Relaxed structures from a DFT study of As on Ga's site in GaP (F-43m)

They can include metastable forms and reference structures, such as a clean host or a free molecule. Learned potentials proposed many of the starting structures, and made any amorphous part.

A periodic cell (AsGa127P128, charge +2), relaxed in DD-r2SCAN (10.7% exact exchange):
256
Lattice="-10.8878 10.8878 10.8878 10.8878 -10.8878 10.8878 10.8878 10.8878 -10.8878" pbc="T T T"
Ga 10.832 8.141 -8.141
Ga 8.14 10.832 -8.141
P 6.799 6.799 -6.799
P 12.251 6.816 -6.816
P 9.523 9.524 -6.783
P 6.816 12.252 -6.816
Ga 5.436 5.437 -5.437
Ga 10.879 5.446 -5.446
Ga 8.15 8.151 -5.424
Ga 5.446 10.88 -5.446
P 6.801 4.08 -4.08
P 12.248 4.089 -4.089
P 4.079 6.802 -4.08
P 9.525 6.802 -4.078
P 6.801 9.526 -4.078
P 4.088 12.248 -4.089
Ga 5.45 2.717 -2.717
Ga 10.886 2.725 -2.725
Ga 16.312 2.737 -2.737
Ga 8.162 5.439 -2.717
Ga 13.604 5.449 -2.725
Ga 2.716 5.45 -2.717
Ga 5.438 8.163 -2.717
Ga 10.884 8.164 -2.715
Ga 2.725 10.886 -2.725
Ga 8.164 10.885 -2.715
Ga 5.448 13.605 -2.725
Ga 2.737 16.312 -2.737
P 1.356 1.357 -1.357
P 6.812 1.361 -1.361
P 12.245 1.363 -1.363
P 17.67 1.364 -1.364
P 4.071 4.071 -1.364
P 9.528 4.083 -1.361
P 14.965 4.086 -1.362
P 1.361 6.813 -1.361
P 6.798 6.799 -1.36
P 12.248 6.805 -1.36
P 4.083 9.528 -1.361
P 9.524 9.525 -1.358
P 1.363 12.246 -1.363
P 6.804 12.249 -1.36
P 4.085 14.966 -1.362
P 1.364 17.67 -1.364
As 0 0 0
Ga 5.468 0 0
Ga 10.887 0 0
Ga 16.307 0 0
Ga 8.173 2.724 0.003
Ga 13.602 2.724 -0.003
Ga 5.441 5.442 0.008
Ga 10.887 5.444 0
Ga -0.001 5.468 0
Ga 2.723 8.173 0.003
Ga 8.162 8.162 0.001
Ga -0.001 10.888 0
Ga 5.443 10.888 0
Ga 2.723 13.602 -0.003
Ga -0.001 16.307 0
Ga 2.746 2.747 0.055
P 1.356 -1.357 1.357
P 6.812 -1.361 1.361
P 12.245 -1.363 1.363
P 17.67 -1.364 1.364
P -1.357 1.357 1.357
P 4.105 1.364 1.364
P 9.529 1.363 1.363
P 14.963 1.361 1.361
P 1.364 4.105 1.364
P 6.81 4.086 1.362
P 12.247 4.083 1.361
P -1.362 6.813 1.361
P 4.085 6.81 1.362
P 9.527 6.805 1.36
P 1.363 9.53 1.363
P 6.804 9.527 1.36
P -1.364 12.246 1.363
P 4.083 12.247 1.361
P 1.361 14.963 1.361
P -1.365 17.67 1.364
Ga 5.449 -2.717 2.717
Ga 10.886 -2.725 2.725
Ga 16.312 -2.737 2.737
Ga 8.173 0.003 2.724
Ga 13.602 -0.003 2.724
Ga 2.746 0.055 2.747
Ga 0.055 2.747 2.747
Ga 5.463 2.737 2.737
Ga 10.889 2.725 2.725
Ga 16.325 2.717 2.717
Ga 8.171 5.449 2.725
Ga 13.612 5.439 2.717
Ga -2.718 5.45 2.717
Ga 2.737 5.463 2.737
Ga 0.003 8.173 2.724
Ga 5.448 8.171 2.725
Ga 10.89 8.164 2.714
Ga -2.726 10.886 2.725
Ga 2.725 10.889 2.725
Ga 8.164 10.891 2.714
Ga -0.004 13.602 2.724
Ga 5.438 13.613 2.717
Ga -2.738 16.312 2.737
Ga 2.716 16.326 2.717
P 6.801 -4.08 4.08
P 12.248 -4.089 4.089
P 4.071 -1.364 4.071
P 9.528 -1.361 4.083
P 14.965 -1.362 4.086
P 1.364 1.364 4.105
P 6.81 1.362 4.086
P 12.247 1.361 4.083
P -1.365 4.071 4.071
P 4.088 4.088 4.088
P 9.527 4.089 4.089
P 14.974 4.08 4.08
P -4.08 6.802 4.08
P 1.361 6.81 4.086
P 6.808 6.808 4.086
P 12.249 6.802 4.078
P -1.361 9.528 4.083
P 4.089 9.527 4.089
P 9.526 9.526 4.075
P -4.089 12.248 4.089
P 1.36 12.247 4.083
P 6.802 12.25 4.078
P -1.362 14.966 4.086
P 4.079 14.974 4.08
Ga 5.436 -5.437 5.437
Ga 10.879 -5.446 5.446
Ga 8.162 -2.717 5.439
Ga 13.604 -2.725 5.449
Ga 5.441 0.008 5.442
Ga 10.887 0 5.444
Ga 8.171 2.725 5.449
Ga 13.612 2.717 5.439
Ga -5.437 5.437 5.437
Ga 0.007 5.442 5.442
Ga 10.895 5.446 5.446
Ga -2.717 8.163 5.439
Ga 2.724 8.171 5.449
Ga 8.17 8.171 5.438
Ga -5.447 10.88 5.446
Ga -0.001 10.888 5.444
Ga 5.446 10.896 5.446
Ga -2.725 13.605 5.449
Ga 2.716 13.613 5.439
Ga 2.716 -2.717 5.45
Ga -0.001 0 5.468
Ga -2.718 2.717 5.45
Ga 2.737 2.737 5.463
Ga 5.45 5.451 5.451
P 6.799 -6.8 6.799
P 12.251 -6.816 6.816
P 4.079 -4.08 6.802
P 9.525 -4.078 6.802
P 1.361 -1.361 6.813
P 6.798 -1.36 6.799
P 12.248 -1.36 6.805
P -1.362 1.361 6.813
P 4.085 1.362 6.81
P 9.527 1.36 6.805
P -4.08 4.08 6.802
P 1.361 4.086 6.81
P 6.808 4.086 6.808
P 12.249 4.078 6.802
P -6.8 6.799 6.799
P -1.361 6.799 6.799
P 4.086 6.808 6.808
P 9.523 6.816 6.816
P -4.078 9.526 6.802
P 1.359 9.527 6.805
P 6.816 9.524 6.816
P -1.36 12.249 6.805
P 4.077 12.25 6.802
P -6.817 12.252 6.816
Ga 10.832 -8.141 8.141
Ga 10.943 8.141 8.141
Ga -8.141 10.832 8.141
Ga 8.141 10.943 8.141
Ga 8.15 -5.424 8.151
Ga 5.438 -2.717 8.163
Ga 10.884 -2.715 8.164
Ga 2.723 0.003 8.173
Ga 8.162 0.001 8.162
Ga 0.002 2.724 8.173
Ga 5.448 2.725 8.171
Ga 10.89 2.714 8.164
Ga -2.717 5.439 8.163
Ga 2.724 5.449 8.171
Ga 8.17 5.438 8.171
Ga -5.425 8.151 8.151
Ga 0.001 8.162 8.162
Ga 5.437 8.171 8.171
Ga -2.715 10.885 8.164
Ga 2.714 10.891 8.164
P 9.523 -6.783 9.524
P 6.801 -4.078 9.526
P 4.082 -1.361 9.528
P 9.524 -1.358 9.525
P 1.363 1.363 9.53
P 6.804 1.36 9.527
P -1.361 4.083 9.528
P 4.088 4.089 9.527
P 9.526 4.075 9.526
P -4.078 6.802 9.526
P 1.359 6.805 9.527
P 6.816 6.816 9.524
P -6.783 9.524 9.524
P -1.359 9.525 9.525
P 4.075 9.526 9.526
P 9.531 9.531 9.531
Ga 8.141 -8.141 10.833
Ga -8.142 8.141 10.833
Ga 5.446 -5.446 10.88
Ga 2.725 -2.726 10.886
Ga 8.164 -2.715 10.885
Ga -0.001 0 10.888
Ga 5.443 0 10.888
Ga -2.726 2.725 10.886
Ga 2.725 2.725 10.889
Ga 8.164 2.714 10.891
Ga -5.447 5.446 10.88
Ga -0.001 5.444 10.888
Ga 5.446 5.446 10.896
Ga 8.141 8.141 10.943
Ga -2.715 8.164 10.885
Ga 2.714 8.164 10.891
P 4.088 -4.089 12.248
P 1.363 -1.363 12.246
P 6.804 -1.36 12.249
P -1.364 1.363 12.246
P 4.083 1.361 12.247
P -4.09 4.089 12.248
P 1.36 4.083 12.247
P 6.802 4.078 12.25
P -1.36 6.805 12.249
P 4.077 6.802 12.25
P 6.816 -6.816 12.252
P -6.817 6.816 12.252
Ga 5.448 -2.725 13.605
Ga 2.723 -0.003 13.602
Ga -0.004 2.724 13.602
Ga 5.438 2.717 13.613
Ga -2.725 5.449 13.605
Ga 2.716 5.439 13.613
P 4.085 -1.362 14.966
P 1.361 1.361 14.963
P -1.362 4.086 14.966
P 4.079 4.08 14.974
Ga 2.737 -2.737 16.312
Ga -0.001 0 16.307
Ga -2.738 2.737 16.312
Ga 2.716 2.717 16.326
P 1.364 -1.364 17.67
P -1.365 1.364 17.67

A periodic cell (AsGa127P128, charge +1, net moment 1 μB), relaxed in DD-r2SCAN (10.7% exact exchange):
256
Lattice="-10.8878 10.8878 10.8878 10.8878 -10.8878 10.8878 10.8878 10.8878 -10.8878" pbc="T T T"
Ga 10.859 8.141 -8.141
Ga 8.14 10.86 -8.141
P 6.802 6.802 -6.802
P 12.251 6.802 -6.802
P 9.524 9.525 -6.793
P 6.801 12.252 -6.802
Ga 5.44 5.441 -5.44
Ga 10.884 5.439 -5.439
Ga 8.157 8.158 -5.433
Ga 5.439 10.884 -5.439
P 6.804 4.082 -4.082
P 12.248 4.082 -4.082
P 4.081 6.805 -4.082
P 9.526 6.803 -4.08
P 6.802 9.527 -4.08
P 4.082 12.249 -4.082
Ga 5.448 2.72 -2.72
Ga 10.886 2.722 -2.721
Ga 16.32 2.73 -2.73
Ga 2.72 5.449 -2.72
Ga 8.164 5.442 -2.719
Ga 13.606 5.446 -2.723
Ga 5.441 8.165 -2.719
Ga 10.886 8.165 -2.718
Ga 2.721 10.887 -2.721
Ga 8.164 10.886 -2.718
Ga 5.445 13.607 -2.723
Ga 2.729 16.321 -2.73
P 1.406 1.406 -1.406
P 6.808 1.361 -1.361
P 12.247 1.361 -1.361
P 17.68 1.363 -1.363
P 4.085 4.086 -1.364
P 9.527 4.083 -1.36
P 14.967 4.085 -1.361
P 1.361 6.809 -1.361
P 6.805 6.805 -1.361
P 12.248 6.805 -1.36
P 4.082 9.527 -1.36
P 9.526 9.527 -1.36
P 1.36 12.248 -1.361
P 6.804 12.248 -1.36
P 4.084 14.968 -1.361
P 1.362 17.681 -1.363
As -0.001 0 0.001
Ga 5.456 0 0
Ga 10.887 0 0
Ga 16.318 0 0
Ga 2.746 2.747 0.028
Ga 8.169 2.723 0.002
Ga 13.606 2.723 -0.001
Ga 5.448 5.448 0.004
Ga 10.887 5.444 0
Ga -0.001 5.457 0
Ga 2.722 8.17 0.002
Ga 8.166 8.166 0.001
Ga -0.001 10.888 0
Ga 5.443 10.888 0
Ga 2.722 13.606 -0.001
Ga -0.001 16.319 0
P 1.406 -1.406 1.406
P 6.808 -1.361 1.362
P 12.247 -1.361 1.361
P 17.68 -1.363 1.363
P -1.407 1.407 1.407
P 4.094 1.363 1.363
P 9.527 1.361 1.361
P 14.966 1.361 1.362
P 1.362 4.095 1.363
P 6.807 4.085 1.361
P 12.248 4.083 1.361
P -1.362 6.809 1.362
P 4.084 6.808 1.361
P 9.527 6.805 1.36
P 1.36 9.528 1.361
P 6.804 9.527 1.36
P -1.362 12.248 1.361
P 4.082 12.248 1.361
P 1.361 14.967 1.362
P -1.364 17.681 1.363
Ga 5.448 -2.72 2.721
Ga 10.886 -2.722 2.722
Ga 16.32 -2.73 2.73
Ga 2.746 0.028 2.747
Ga 8.169 0.002 2.723
Ga 13.606 -0.001 2.723
Ga 0.028 2.747 2.747
Ga 5.454 2.73 2.73
Ga 10.888 2.722 2.722
Ga 16.326 2.721 2.721
Ga -2.721 5.449 2.721
Ga 8.168 5.446 2.723
Ga 13.61 5.442 2.719
Ga 2.729 5.455 2.73
Ga 0.001 8.17 2.723
Ga 5.445 8.169 2.723
Ga 10.889 8.165 2.718
Ga -2.722 10.887 2.722
Ga 2.721 10.889 2.722
Ga 8.164 10.889 2.718
Ga -0.002 13.606 2.723
Ga 5.441 13.611 2.719
Ga -2.731 16.321 2.73
Ga 2.72 16.327 2.721
P 6.804 -4.082 4.082
P 12.248 -4.082 4.083
P 4.085 -1.364 4.086
P 9.527 -1.361 4.083
P 14.967 -1.361 4.085
P 1.362 1.363 4.095
P 6.807 1.361 4.085
P 12.248 1.361 4.083
P -1.364 4.086 4.086
P 4.085 4.086 4.086
P 9.526 4.082 4.082
P 14.97 4.082 4.082
P -4.083 6.805 4.082
P 1.361 6.808 4.085
P 6.805 6.806 4.083
P 12.248 6.803 4.08
P -1.361 9.527 4.083
P 4.082 9.527 4.082
P 9.526 9.526 4.079
P -4.083 12.249 4.082
P 1.36 12.248 4.083
P 6.802 12.249 4.08
P -1.362 14.968 4.085
P 4.081 14.971 4.082
Ga 5.44 -5.441 5.441
Ga 10.883 -5.439 5.44
Ga 2.72 -2.72 5.449
Ga 8.164 -2.719 5.442
Ga 13.606 -2.723 5.446
Ga 5.448 0.004 5.449
Ga 10.887 0 5.444
Ga -2.721 2.721 5.449
Ga 8.168 2.723 5.446
Ga 13.61 2.719 5.442
Ga -5.441 5.441 5.441
Ga 0.003 5.448 5.449
Ga 5.447 5.447 5.447
Ga 10.891 5.439 5.44
Ga -2.72 8.165 5.442
Ga 2.722 8.169 5.446
Ga 8.167 8.167 5.439
Ga -5.44 10.884 5.44
Ga -0.001 10.888 5.444
Ga 5.439 10.891 5.44
Ga -2.723 13.607 5.446
Ga 2.718 13.611 5.442
Ga -0.001 0 5.457
Ga 2.729 2.73 5.455
P 6.802 -6.802 6.802
P 12.251 -6.802 6.802
P 4.081 -4.082 6.805
P 9.526 -4.08 6.803
P 1.361 -1.361 6.809
P 6.805 -1.361 6.806
P 12.248 -1.36 6.805
P -1.362 1.361 6.809
P 4.084 1.361 6.808
P 9.527 1.36 6.805
P -4.083 4.082 6.805
P 1.361 4.085 6.808
P 6.805 4.083 6.806
P 12.248 4.08 6.803
P -6.803 6.802 6.802
P -1.362 6.806 6.806
P 4.083 6.806 6.806
P 9.523 6.802 6.802
P -4.081 9.527 6.803
P 1.36 9.527 6.805
P 6.801 9.524 6.802
P -1.361 12.248 6.805
P 4.079 12.249 6.803
P -6.802 12.252 6.802
Ga 10.859 -8.141 8.141
Ga 10.916 8.141 8.141
Ga -8.141 10.859 8.141
Ga 8.14 10.916 8.141
Ga 8.157 -5.433 8.158
Ga 5.441 -2.719 8.165
Ga 10.886 -2.718 8.165
Ga 2.722 0.002 8.17
Ga 8.166 0.001 8.166
Ga 0.001 2.723 8.17
Ga 5.445 2.723 8.169
Ga 10.889 2.718 8.165
Ga -2.72 5.442 8.165
Ga 2.722 5.446 8.169
Ga 8.167 5.439 8.168
Ga -5.434 8.158 8.158
Ga 0 8.166 8.166
Ga 5.438 8.167 8.168
Ga -2.719 10.886 8.165
Ga 2.718 10.889 8.165
P 9.524 -6.793 9.525
P 6.802 -4.08 9.527
P 4.082 -1.361 9.528
P 9.526 -1.36 9.527
P 1.36 1.361 9.528
P 6.804 1.36 9.527
P -1.361 4.083 9.528
P 4.082 4.082 9.527
P 9.526 4.079 9.527
P -4.081 6.803 9.527
P 1.36 6.805 9.527
P 6.801 6.802 9.524
P -6.793 9.525 9.525
P -1.361 9.527 9.527
P 4.078 9.526 9.527
P 9.481 9.482 9.481
Ga 8.14 -8.141 10.86
Ga 5.439 -5.439 10.884
Ga 2.721 -2.722 10.887
Ga 8.164 -2.718 10.886
Ga -0.001 0 10.888
Ga 5.443 0 10.888
Ga -2.722 2.722 10.887
Ga 2.721 2.722 10.889
Ga 8.164 2.718 10.89
Ga -5.44 5.439 10.884
Ga -0.001 5.444 10.888
Ga 5.439 5.44 10.892
Ga -8.141 8.141 10.86
Ga 8.14 8.141 10.916
Ga -2.719 8.165 10.886
Ga 2.718 8.165 10.89
P 4.082 -4.082 12.249
P 1.36 -1.361 12.248
P 6.804 -1.36 12.249
P -1.362 1.361 12.248
P 4.082 1.361 12.248
P -4.083 4.082 12.249
P 1.36 4.083 12.248
P 6.802 4.08 12.249
P -1.361 6.805 12.249
P 4.079 6.803 12.249
P 6.801 -6.802 12.252
P -6.802 6.802 12.252
Ga 5.445 -2.723 13.607
Ga 2.722 -0.002 13.606
Ga -0.002 2.723 13.606
Ga 5.441 2.719 13.611
Ga -2.723 5.446 13.607
Ga 2.718 5.442 13.611
P 4.084 -1.361 14.968
P 1.361 1.361 14.967
P -1.362 4.085 14.968
P 4.081 4.082 14.971
Ga 2.729 -2.73 16.321
Ga -0.001 0 16.319
Ga -2.731 2.73 16.321
Ga 2.72 2.72 16.327
P 1.362 -1.363 17.681
P -1.364 1.363 17.681

A periodic cell (AsGa127P128), relaxed in DD-r2SCAN (10.7% exact exchange):
256
Lattice="-10.8878 10.8878 10.8878 10.8878 -10.8878 10.8878 10.8878 10.8878 -10.8878" pbc="T T T"
Ga 10.883 8.141 -8.14
Ga 8.14 10.884 -8.14
P 6.804 6.805 -6.805
P 12.25 6.788 -6.788
P 9.525 9.526 -6.802
P 6.788 12.25 -6.788
Ga 5.443 5.444 -5.444
Ga 10.888 5.433 -5.432
Ga 8.164 8.164 -5.44
Ga 5.432 10.888 -5.432
P 6.806 4.084 -4.084
P 12.249 4.076 -4.075
P 4.083 6.807 -4.084
P 9.527 6.804 -4.082
P 6.803 9.527 -4.082
P 4.075 12.249 -4.075
Ga 5.446 2.723 -2.723
Ga 10.887 2.718 -2.717
Ga 16.328 2.724 -2.723
Ga 2.723 5.446 -2.723
Ga 8.166 5.444 -2.721
Ga 13.608 5.443 -2.721
Ga 5.444 8.167 -2.721
Ga 10.887 8.166 -2.722
Ga 2.717 10.887 -2.717
Ga 8.165 10.888 -2.722
Ga 5.443 13.609 -2.721
Ga 2.723 16.329 -2.723
P 1.445 1.446 -1.445
P 6.805 1.361 -1.361
P 12.249 1.359 -1.359
P 17.689 1.362 -1.362
P 4.099 4.1 -1.362
P 9.526 4.082 -1.36
P 14.969 4.084 -1.36
P 1.361 6.805 -1.361
P 6.812 6.812 -1.361
P 12.248 6.805 -1.361
P 4.082 9.527 -1.36
P 9.528 9.529 -1.362
P 1.358 12.25 -1.359
P 6.805 12.248 -1.361
P 4.084 14.97 -1.36
P 1.361 17.69 -1.362
As -0.001 0 0
Ga 5.446 0 0
Ga 10.887 0 0
Ga 16.329 0 0
Ga 2.747 2.747 0.004
Ga 8.165 2.722 0
Ga 13.609 2.722 0
Ga -0.001 5.446 0
Ga 10.887 5.444 0
Ga 5.455 5.455 0
Ga 2.722 8.166 0
Ga 8.17 8.17 0.001
Ga -0.001 10.888 0
Ga 5.443 10.888 0
Ga 2.722 13.61 0
Ga -0.001 16.329 0
P 1.445 -1.446 1.446
P 6.805 -1.361 1.362
P 12.249 -1.359 1.359
P 17.689 -1.362 1.362
P -1.446 1.446 1.446
P 4.085 1.362 1.362
P 9.525 1.359 1.359
P 14.97 1.361 1.362
P 1.361 4.086 1.362
P 6.806 4.084 1.361
P 12.248 4.082 1.361
P -1.362 6.805 1.362
P 4.084 6.806 1.361
P 9.527 6.805 1.361
P 1.358 9.526 1.359
P 6.805 9.528 1.361
P -1.36 12.25 1.359
P 4.082 12.249 1.361
P 1.361 14.971 1.362
P -1.363 17.69 1.362
Ga 5.446 -2.723 2.724
Ga 10.887 -2.718 2.718
Ga 16.328 -2.724 2.724
Ga 2.747 0.004 2.747
Ga 8.165 0 2.722
Ga 13.609 0 2.722
Ga 0.004 2.747 2.747
Ga 5.447 2.724 2.724
Ga 10.888 2.718 2.718
Ga 16.329 2.723 2.723
Ga -2.724 5.446 2.724
Ga 2.723 5.447 2.724
Ga 8.166 5.443 2.721
Ga 13.608 5.444 2.721
Ga 0 8.166 2.722
Ga 5.443 8.167 2.721
Ga 10.887 8.166 2.722
Ga -2.718 10.887 2.718
Ga 2.717 10.888 2.718
Ga 8.165 10.888 2.722
Ga -0.001 13.61 2.722
Ga 5.444 13.609 2.721
Ga -2.724 16.329 2.724
Ga 2.723 16.329 2.723
P 6.806 -4.084 4.084
P 12.249 -4.076 4.076
P 4.099 -1.363 4.1
P 9.526 -1.36 4.083
P 14.969 -1.361 4.085
P 1.361 1.362 4.086
P 6.806 1.361 4.085
P 12.248 1.36 4.083
P -1.363 4.1 4.1
P 4.082 4.083 4.083
P 9.526 4.076 4.076
P 14.968 4.084 4.084
P -4.084 6.807 4.084
P 1.36 6.806 4.085
P 6.803 6.804 4.081
P 12.248 6.804 4.082
P -1.361 9.527 4.083
P 4.075 9.526 4.076
P 9.526 9.526 4.083
P -4.076 12.249 4.076
P 1.36 12.249 4.083
P 6.803 12.248 4.082
P -1.361 14.97 4.084
P 4.083 14.969 4.084
Ga 5.443 -5.444 5.444
Ga 10.888 -5.433 5.433
Ga 2.723 -2.723 5.447
Ga 8.166 -2.721 5.445
Ga 13.608 -2.721 5.444
Ga -0.001 0 5.447
Ga 10.887 0 5.444
Ga -2.724 2.723 5.447
Ga 2.723 2.724 5.447
Ga 8.166 2.721 5.444
Ga 13.608 2.721 5.445
Ga -5.444 5.444 5.444
Ga 5.443 5.444 5.444
Ga 10.887 5.432 5.433
Ga -2.722 8.167 5.445
Ga 2.72 8.167 5.444
Ga 8.164 8.165 5.442
Ga -5.433 10.888 5.433
Ga -0.001 10.888 5.444
Ga 5.432 10.888 5.433
Ga -2.722 13.609 5.444
Ga 2.72 13.609 5.445
Ga 5.455 0 5.456
Ga -0.001 5.455 5.456
P 6.804 -6.805 6.805
P 12.25 -6.788 6.789
P 4.083 -4.084 6.807
P 9.527 -4.082 6.804
P 1.361 -1.361 6.805
P 6.812 -1.361 6.812
P 12.248 -1.361 6.806
P -1.362 1.361 6.805
P 4.084 1.361 6.806
P 9.527 1.361 6.806
P -4.084 4.084 6.807
P 1.36 4.084 6.806
P 6.803 4.081 6.804
P 12.248 4.082 6.804
P -6.805 6.805 6.805
P -1.362 6.812 6.812
P 4.08 6.804 6.804
P 9.525 6.788 6.789
P -4.082 9.527 6.804
P 1.36 9.528 6.806
P 6.788 9.525 6.789
P -1.362 12.248 6.806
P 4.081 12.248 6.804
P -6.789 12.25 6.789
Ga 10.883 -8.141 8.141
Ga 10.891 8.141 8.141
Ga -8.141 10.884 8.141
Ga 8.14 10.892 8.141
Ga 8.164 -5.441 8.165
Ga 5.444 -2.721 8.167
Ga 10.887 -2.722 8.166
Ga 2.722 0 8.166
Ga 8.17 0 8.171
Ga 0 2.722 8.166
Ga 5.443 2.721 8.167
Ga 10.887 2.722 8.166
Ga -2.722 5.444 8.167
Ga 2.72 5.444 8.167
Ga 8.164 5.441 8.165
Ga -5.441 8.164 8.165
Ga 0 8.17 8.171
Ga 5.441 8.165 8.165
Ga -2.723 10.888 8.166
Ga 2.721 10.888 8.166
P 9.441 9.442 9.442
P 9.525 -6.802 9.526
P 6.803 -4.082 9.527
P 4.082 -1.36 9.527
P 9.528 -1.362 9.529
P 1.358 1.359 9.526
P 6.805 1.361 9.528
P -1.361 4.082 9.527
P 4.075 4.076 9.527
P 9.526 4.083 9.527
P -4.082 6.804 9.527
P 1.36 6.805 9.528
P 6.788 6.788 9.525
P -6.802 9.526 9.526
P -1.362 9.529 9.529
P 4.082 9.526 9.527
Ga 8.14 -8.141 10.884
Ga 5.432 -5.433 10.888
Ga 2.717 -2.718 10.888
Ga 8.165 -2.722 10.888
Ga -0.001 0 10.888
Ga 5.443 0 10.888
Ga -2.718 2.718 10.888
Ga 2.717 2.718 10.889
Ga 8.165 2.722 10.888
Ga -5.433 5.433 10.888
Ga -0.001 5.444 10.888
Ga 5.432 5.433 10.888
Ga -8.141 8.141 10.884
Ga 8.14 8.141 10.892
Ga -2.723 8.166 10.888
Ga 2.721 8.166 10.888
P 4.075 -4.076 12.249
P 1.358 -1.359 12.25
P 6.805 -1.361 12.248
P -1.36 1.359 12.25
P 4.082 1.36 12.249
P -4.076 4.076 12.249
P 1.36 4.082 12.249
P 6.803 4.082 12.249
P -1.362 6.805 12.248
P 4.081 6.804 12.249
P 6.788 -6.788 12.251
P -6.789 6.788 12.251
Ga 5.443 -2.721 13.609
Ga 2.722 0 13.61
Ga -0.001 2.722 13.61
Ga 5.444 2.721 13.609
Ga -2.722 5.443 13.609
Ga 2.72 5.444 13.609
P 4.084 -1.361 14.97
P 1.361 1.361 14.971
P -1.361 4.084 14.97
P 4.083 4.084 14.969
Ga 2.723 -2.724 16.329
Ga -0.001 0 16.33
Ga -2.724 2.724 16.329
Ga 2.723 2.723 16.33
P 1.361 -1.362 17.69
P -1.363 1.362 17.69
